Computed values

[WC] CdPt2Sc [P4/mmm], external pressure of 5 GPa: DOS near E_F (about ±0.2 eV) = 0.278 states/eV per atom, avg. Fermi velocity v_F = 7.709 10⁵ m/s
[r²SCAN+D3(BJ)] Mo2TaSe4Te2 [P3m1]: average volume per atom = 23.0 Å³ per atom
[HSE06] TiHfAsP [P6_3mc]: compression modulus = 144 GPa
[r²SCAN+D3(BJ)+SOC] WNbS3Se [P3m1]: DOS near E_F (about ±0.4 eV) = 0.373 states/eV per atom
[HISS] La2Au6Zn [P-3m1] (remark: without LO-TO splitting): highest optical phonon frequency at Γ = 179 cm-1
[LDA] NbV2CrN4 [Cmmm]: magnetization M = 0.20 μB/atom
[MS1] PdMoTi2 [P4/mmm]: average volume per atom = 15.6 Å³ per atom
[HSE06+D3] C18H22As2O4 [P-1]: average volume per atom = 10.2 Å³ per atom
[r²SCAN] Ba3Ge2Si2 [Immm], +1.5% equibiaxial strain in (001): DOS near E_F (about ±0.2 eV) = 0.510 states/eV per atom, strain energy = 3.387 meV/atom, mean in-plane normal stress in the tension-positive convention = 1.343 GPa
[MACE-MPA-0+D3(BJ) (machine-learned potential)] LuScTa2N4O2 [Fmm2] (remark: without LO-TO splitting): highest optical phonon frequency at Γ = 967 cm-1
[HSE06] V2Pd3Pt3 [Fmmm]: magnetization M = 0.40 μB/atom
[r²SCAN] Mo3Ti4 [Cm]: average volume per atom = 16.2 Å³ per atom
[rev-vdW-DF2] β-InSe [P63/mmc], at 1 GPa: min. optical phonon freq. at Γ (imag. as negative) = 15.78 cm-1
[r²SCAN+rVV10] TiSn2Te2Se4 [C2/m], -1% equibiaxial strain in (001): lattice parameter along the a axis = 6.771 angstrom, cell parameter along the b axis = 11.43 angstrom, c-axis length = 6.317 angstrom, volumetric mass density = 5.819 g/cm^3, mean nearest-neighbour distance = 2.658 angstrom, distance from tin to the closest atom in its first coordination shell = 2.690 angstrom
[PBEsol+D3] Mg2SnSiN4 [I-42m], at 1.5 GPa: hole eff. mass (directional harmonic avg.) = 1.324 mₑ
[r²SCAN] NiCo5Ru2 [I4/mmm] (remark: doubtful: it includes the strain energy of another functional's geometry): ΔE_f = 0.15 eV/atom